First-principles data

[DFT-r2SCAN] Ag6AlSb [P4/mmm, No. 123], 121Sb Mössbauer effect: isomer shift against InSb (Sb) = -1.29 mm/s, quadrupole coupling (Sb) = -1.79 mm/s, field gradient Vzz (Sb) = 4.08 ×10²¹ V/m², field gradient's asymmetry (Sb) = 0.00
[DFT-r2SCAN] Ti3V2Sb(PO4)6 [R3, No. 146], 121Sb Mössbauer effect: isomer shift against InSb (Sb) = -10.14 mm/s, quadrupole coupling (Sb) = 1.14 mm/s, field gradient Vzz (Sb) = -2.59 ×10²¹ V/m², field gradient's asymmetry (Sb) = 0.00
[r2SCAN+rVV10] C4H9N4Sb [P-1, No. 2], 121Sb Mössbauer effect: isomer shift against InSb (Sb) = -2.91 mm/s, quadrupole coupling (Sb) = 19.61 mm/s, field gradient Vzz (Sb) = -44.7 ×10²¹ V/m², field gradient's asymmetry (Sb) = 0.28
[DFT-r2SCAN] Pt2SnSb [P-6m2, No. 187], 121Sb Mössbauer effect: isomer shift against InSb (Sb) = -0.29 mm/s, quadrupole coupling (Sb) = -1.25 mm/s, field gradient Vzz (Sb) = 2.86 ×10²¹ V/m², field gradient's asymmetry (Sb) = 0.00
[DFT-r2SCAN] MnPt9Sb2 [P4/mmm], 121Sb Mössbauer spectrum: isomer shift against InSb (Sb) = 0.58 mm/s, quadrupole coupling (Sb) = -0.84 mm/s, field gradient Vzz (Sb) = 1.92 ×10²¹ V/m², field gradient's asymmetry (Sb) = 0.00
[r2SCAN+rVV10] anti-K2NiF4-type Ba4Sb2O, 121Sb Mössbauer effect: isomer shift against InSb (Sb) = 1.29 mm/s, quadrupole coupling (Sb) = 2.15 mm/s, field gradient Vzz (Sb) = -4.91 ×10²¹ V/m², field gradient's asymmetry (Sb) = 0.00
[DFT-r2SCAN] Sc6SbTe2 [Pnma], 121Sb Mössbauer spectrum: isomer shift against InSb (Sb) = 2.02 mm/s, quadrupole coupling (Sb) = 3.44 mm/s, field gradient Vzz (Sb) = -7.85 ×10²¹ V/m², field gradient's asymmetry (Sb) = 0.58
[DFT-r2SCAN] Co2IrSb6 [P-31m, No. 162], 121Sb Mössbauer effect: isomer shift against InSb (Sb) = -0.52 mm/s, quadrupole coupling (Sb) = -11.60 mm/s, field gradient Vzz (Sb) = 26.5 ×10²¹ V/m², field gradient's asymmetry (Sb) = 0.25